Computed values

Formula	Symmetry	Case	Method	Remark	IP [eV]	observed
Ga2Al3NP4	Cm	(010) surface, 3.7 Å film	HSE06@PBE	-	6.4	-
AuPS$_4$(100)	I$\bar{4}$, no. 82	9.8 Å film	PBEsol	-	5.6	-
BAlAsSb	R3m	(11-20) surface, 5.8 Å film	PBEsol	-	4.3	-
GeSiO$_4$(001)	P$\bar{4}$2$_1$m, no. 113	16.7 Å film	HSE06@PBE	-	7.8	-
Sb$_2$Te$_3$	R$\bar{3}$m, no. 166	sheet, 2 layers	r²SCAN	-	4.7	-
HgCdMgTe$_3$(010)	Imm2, no. 44	9.2 Å film	r²SCAN	-	5.5	-
NaKH$_2$(110)	P4/mmm, no. 123	7.7 Å film	LDA	-	3.9	-
orthorhombic MgSiN$_2$(100)	Pna2$_1$, no. 33	13.2 Å film	PBEsol	-	4.9	-
wurtzite CuCl(11$\bar{2}$0)	-	5.7 Å film	PBE+D3(BJ)	-	5.0	-
SnSSe	P3m1	sheet, 1 layer	PBE+D3	doubtful	6.1	-
CdInAlO4	R3m	(11-20) surface, 5.0 Å film	PBEsol	-	5.7	-
HgCdSTe(11$\bar{2}$0)	R3m, no. 160	8.9 Å film	PBE	-	5.4	-
MgSiO$_3$(100)	C2/m, no. 12	12.3 Å film	HSE06@PBE	-	9.1	-
B1 ScN(001)	-	6.8 Å film	PBE	-	3.5	-
CdI$_2$	-	sheet, under +1% of biaxial strain in its plane	HSE06	-	7.0	-
La$_2$Na$_2$Sb$_2$O(100)	Imm2, no. 44	9.4 Å film	PBE	-	3.2	-
alpha-AgGaO2	R-3m	(11-20) surface, 4.5 Å film	LDA	-	5.7	-
tetragonal HfO$_2$(100)	-	19.7 Å film	PBE	-	5.7	-
GeBi$_2$Te$_4$	R$\bar{3}$m, no. 166	sheet, 1 layer	rev-vdW-DF2	-	5.4	-
InBi$_2$SbTe$_6$	Cm, no. 8	sheet, 2 layers	PBE+D3(BJ)	doubtful	4.8	-
HfGeTe$_4$(110)	Cmc2$_1$, no. 36	3.8 Å film	r²SCAN	-	5.2	-
TiO2	P6222	(10-11) surface, 7.8 Å film	r²SCAN	-	8.3	TiO2 (anatase, I41/amd): ionisation energy = 7.3 eV (valence band maximum relative to vacuum)
BiSbTe$_2$Se	R3m, no. 160	sheet, 2 layers	LDA	doubtful	5.6	-
Mg$_6$SeTe$_5$(10$\bar{1}$0)	P$\bar{3}$m1, no. 164	3.6 Å film	revPBE	-	4.2	-
GaIn$_2$P$_3$(100)	I$\bar{4}$m2, no. 119	4.0 Å film	LDA	-	5.5	-
WMgO$_4$(110)	I4$_1$/amd, no. 141	7.1 Å film	LDA	-	7.5	-
PdCs$_2$F$_6$(110)	Fm$\bar{3}$m, no. 225	6.3 Å film	r²SCAN	-	7.5	-
ZrSiO$_4$(110)	I4$_1$/amd, no. 141	7.0 Å film	RPBE	-	7.5	-
K$_3$Cl$_2$Br(001)	Immm, no. 71	20.7 Å film	PBE+D3(BJ)	-	5.2	-
Pb$_5$S$_3$Se$_2$(11$\bar{2}$0)	R$\bar{3}$m, no. 166	4.2 Å film	PBEsol	-	4.8	-
ZnPS$_3$	C2/m, no. 12	sheet, 3 layers	LDA	-	6.2	-
4H-ZnSe(10$\bar{1}$0)	-	3.5 Å film	HSE06@PBE	-	6.5	ZnSe (F-43m): ionisation energy = 6.82 eV (vacuum-cleaved surface)